Compound  System  Method  Remark  Nearest-neighbor distance from the molecule's H to surface O [Å]  Vertical distance of the precursor's Ru above the undisturbed layer's highest heavy atom [Å]  net molecular charge in the adsorbed state (Bader partitioning) [e]
methyl-terminated amorphous SiO2 with residual OH (2.8 Si-CH3 and 1.4 OH per nm²), a model of SiOCH  bis(cyclopentadienyl)ruthenium adsorbed on a full inhibitor layer of bis(dimethylamino)dimethylsilane (bound by SiMe2(NMe2)2 + H* → SiC4H12N* + C2H7N; 0.7 per nm²), cell footprint 1.45 nm²  r²SCAN+rVV10  one patch of a glass that a learned potential made; the slab may have a lower form  2.43  0.3  0.00